Ba3SrAu2O4Br2 in Cm was studied in r2SCAN meta-GGA (remark: doubtful), where its electron band mass equals 0.67 m_0. Within GLLB-SC, BeCdGe2P4 in I-4 is found to have an electron band mass of 0.28 m_0. Within WC+SOC, BaCaPCl in R3m is found to have an electron band mass of 0.50 m_0. Within DFT (PBEsol), Ba3In4O9 in R3 is found to have an electron band mass of 0.27 m_0. Within PBEsol+D3, BaLaCuS2Se in Cmcm is found to have an electron band mass of 0.75 m_0. Within vdW-DF3-opt1, Mg4S2SeTe in Pm is found to have an electron band mass of 0.22 m_0. LuMgNO in P4/mmm was studied in DFT-LDA, where its electron band mass equals 0.17 m_0. ilmenite-type CaPbO3 in R-3 was studied in DFT (PBEsol), where its electron band mass equals 0.35 m_0. YAlO2S in P4mm was studied in r2SCAN meta-GGA, where its electron band mass equals 0.49 m_0. Within HLE17, CsRbNaAlH6 in F-43m is found to have an electron band mass of 0.45 m_0. Within DFT (PBEsol), Rb6OTe2 in Fm-3m is found to have an electron band mass of 0.25 m_0. LiTaOsPb in F-43m was studied in DFT (PBEsol), where its electron band mass equals 0.47 m_0.